compound	symmetry	system	theory	remark	result	lab value
Co1 Mn2 Mo1	Fm-3m, cubic	neutral missing Mo atom, 32-atom host supercell	DFT-PBEsol	doubtful	average DOS within approximately ±0.4 eV of the Fermi level 0.788 states/eV per atom; degree of spin polarisation around E_F 25.70 %; total spin magnetic moment of the cell 41.29 μ_B; maximum local spin moment 2.371 μ_B	-
As2 Cd2 P1 Sb1 Si2	C2, monoclinic	-	vdW-DF-C09	-	harmonic average of the effective mass of holes over crystal directions 0.107 mₑ	-
Ga1 In1 S2	P2_1/m, monoclinic	(010) facet, 11.0 Å thick film	HISS	-	calculated E_g (direct) 2.374 eV	-
Ge1 Hf1 Ta1	P4/nmm, tetragonal	(001) facet, 7.4 Å thick film	DFT-PBEsol	-	average DOS within approximately ±0.2 eV of the Fermi level 1.356 states/eV per atom	-
Fe1 La2 O6 Zn1	R-3, rhombohedral	-	SOGGA11	-	average DOS within approximately ±0.4 eV of the Fermi level 0.403 states/eV per atom; degree of spin polarisation around E_F -94.58 %; maximum local spin moment 1.730 μ_B	-
As1 La2 Te1	R-3m, rhombohedral	-	DFT-HSE06	-	average DOS within approximately ±0.4 eV of the Fermi level 0.347 states/eV per atom	-
As2 Cu3 K2 Rb1	R-3m, rhombohedral	-	r2SCAN50	-	calculated max. energy gap near E_F 4.302 eV; calculated gap between the highest occupied and lowest unoccupied levels 4.302 eV	-
Mo1 N6 Sc5	C2/m, monoclinic	(010) facet, 9.3 Å thick film	rev-vdW-DF2	-	workfunction 2.87 eV	-
Fe4 Ni8 Y1	C2/m, monoclinic	neutral missing Ni atom (14-fold site), 26-atom host supercell, chemical potentials taken from the elemental phases	N12	doubtful: it includes the strain energy of another functional's geometry	energy of formation 2.12 eV	-
Al2 Fe1 La3 O9	P-3m1, trigonal	neutral missing La atom (site 1 of 2), 45-atom host supercell	DFT-PBEsol	-	average displacement of first-nearest-neighbor atoms away from the defect site 0.122 Å; maximum displacement of a host atom from its unrelaxed position 0.152 Å	-
Al16 Ir7 Ti6	Fm-3m, cubic	Hg on the Al site (13-fold site), site fraction 1/16	MACE-MPA-0 (machine-learned potential)	-	substitutional energy 2.09 eV	-
trirutile MgBi2O6	-	Zn on the Bi site, site fraction 1/8	DFT-HSE06	doubtful: the cell isn't fully relaxed	calculated max. energy gap near E_F 1.251 eV; calculated gap between the highest occupied and lowest unoccupied levels 1.251 eV; total spin magnetic moment of the cell 3 μ_B; maximum local spin moment 0.850 μ_B	MgBi2O6 (P42/mnm): band gap 1.8 eV (approximate, n-type conducting)
Ni2 Pd1 Pt1	R-3m, rhombohedral	-	DFT-PBEsol	-	C12 171.0 GPa; C13 147.1 GPa; C33 389.1 GPa; C44 89.35 GPa; maximum local spin moment 0.793 μ_B; isotropic Poisson ratio (VRH) 0.317	-
Y2CoZn	P4/mmm	(110) surface, 4.8 Å film	HSEsol	doubtful	workfunction 3.22 eV	-
Ca2MgTl4Al2	C2/m	-	DFT-r2SCAN	-	D_calc 7.082 g/cm^3; average distance from each atom to its closest neighbor 2.932 Å; lattice constant a 11.61 Å; lattice parameter b 4.747 Å; unit-cell parameter c 9.520 Å; lattice parameter β (conventional cell) 119.3 degrees	-
Ag1 B1 O2	C2/c, monoclinic	-	PBEsol+D3(BJ)	-	harmonic average of the effective mass of holes over crystal directions 1.709 mₑ	-